First-principles data

According to PBEsol, an atomically thin sheet of SnGeSe₂ (biaxial strain ε_∥ = +2%) (remark: doubtful) has an effective mass of electrons of 0.19 m_e. At the vdW-DF-C09 level, SrPbSb₄O₁₂ (space group P3̄1m) shows an effective mass of electrons of 0.38 m_e. At the SCAN level, SnTiBa₂O₆ (space group P4/mmm) (ε_biax = +1% in the (110) plane) shows an effective mass of electrons of 0.39 m_e. At the r2SCAN+D3(BJ) level, AlB5N6 (space group P-62m) (+3% uniaxial strain along [1-100], other dimensions held) (remark: doubtful) shows an effective mass of electrons of 0.75 m_e. According to LDA, Al₃YIn₄N₈ (space group Cm) has an effective mass of electrons of 0.15 m_e. According to PBEsol, VNb₂TaO₁₀ (space group P4̄) (remark: doubtful) has an effective mass of electrons of 1.05 m_e. According to PBEsol, SnSi4C5 (space group R3m) has an effective mass of electrons of 0.37 m_e. According to PBE+D3(BJ), Zn₂MgCdSe₄ (space group P4̄2m) (+2.4% (110) biaxial strain, out-of-plane dimension fixed) has an effective mass of electrons of 0.10 m_e. According to PBEsol, AlInSb₂ (space group P4̄m2) (+2% (110) biaxial strain, out-of-plane dimension fixed) (remark: doubtful: the gap is so narrow that the bands may be inverted) has an effective mass of electrons of 0.02 m_e. At the BLYP level, ZrTiO4 (space group P2/c) (+1% biaxial strain in the (010) plane) shows an effective mass of electrons of 0.70 m_e. At the PBEsol level, HfSn₂SiO₈ (space group P2) (at the lattice parameters of Sn₂GeSiO₈) shows an effective mass of electrons of 0.36 m_e. According to LDA, Cd2InVO6 (space group C2/m) has an effective mass of electrons of 1.00 m_e. At the r2SCAN level, Ge₅SiN₈ (space group R3̄m) shows an effective mass of electrons of 0.39 m_e. According to TPSS, GaAlAs2 (space group Cm) (+1.6% uniaxial strain along [100], other dimensions held) has an effective mass of electrons of 0.08 m_e. According to r2SCAN, neodymium oxide bromide (NdOBr) (space group Cmme) (+1.5% uniaxial strain parallel to [100]) (remark: doubtful) has an effective mass of electrons of 6.66 m_e. According to r2SCAN, AlGaMg₃O₆ (space group R3m) (+0.5% uniaxial strain parallel to [0001]) has an effective mass of electrons of 0.37 m_e. At the r2SCAN level, YScAlN3 (space group P3m1) shows an effective mass of electrons of 0.31 m_e. At the LAK level, Hf₂CaSrO₆ (space group P4/mmm) (3 GPa) shows an effective mass of electrons of 0.51 m_e. At the PBEsol level, Al₂GaInN₄ (space group P4̄2m) shows an effective mass of electrons of 0.21 m_e. At the r2SCAN level, sellaite (magnesium difluoride) (-0.8% uniaxial strain parallel to [110]) shows an effective mass of electrons of 0.53 m_e. At the PBE level, Al₅P₃As₂ (space group I4̄m2) (remark: doubtful) shows an effective mass of electrons of 0.39 m_e. According to r2SCAN, Be3CdO4 (space group I-42m) has an effective mass of electrons of 0.39 m_e. At the LDA level, In3GaO6 (space group R3) shows an effective mass of electrons of 0.14 m_e. According to LDA, SnCdGe₂O₄ (space group Cm) has an effective mass of electrons of 0.39 m_e. According to PBEsol, GeSi11 (space group C2) (+1.5% shear strain between [100] and [010]) (remark: doubtful) has an effective mass of electrons of 0.38 m_e. According to TPSS, Sn₄SSe₇ (space group C2) (at the lattice parameters of Ge₄SSe₇) has an effective mass of electrons of 0.18 m_e. According to PBE, Zr₂AgInO₆ (space group I4̄2m) (at the lattice parameters of InAgTi₂O₆) has an effective mass of electrons of 0.34 m_e. At the PW91 level, InBN₂ (space group R3m) shows an effective mass of electrons of 0.15 m_e. At the PBEsol level, InY₂N₃ (space group P3̄m1) shows an effective mass of electrons of 0.41 m_e. At the PBE+D3 level, Al₈Se₅S₃ (space group Pm) (+2.4% (001) biaxial strain, out-of-plane dimension fixed) (remark: doubtful) shows an effective mass of electrons of 0.48 m_e. At the LDA level, PdAs₆H₁₂O₄ (space group C2/m) shows an effective mass of electrons of 1.32 m_e. According to PBE, TaSbO5 (space group Pm) (-0.8% biaxial strain in the (100) plane) has an effective mass of electrons of 0.49 m_e.